Calculated properties

Crystal & Symmetry & System & Theory & Result \\
\hline
monoclinic La₃NaAu₂O₆ & C2/m & - & MACE-MPA-0 (machine-learned potential) & incompressibility 78 GPa \\
rhombohedral Mg₂HfSnO₆ & R3 & - & GGA-PBE & crystal density 6.314 g cm⁻³; mean nearest-neighbour distance 2.054 Å; cell length a 5.306 Å; c 14.30 Å; mean bond length between the Mg site and its 3 nearest neighbours 2.064 Å \\
orthorhombic ordered Ga₀.₈Al₀.₂P & Imm2 & -1% (010) biaxial strain & GGA-PBEsol & calculated direct band gap 1.496 eV \\
trigonal CaMg₂Bi₂ & P3̄m1 & - & GGA-PBEsol & calculated direct band gap 0.513 eV \\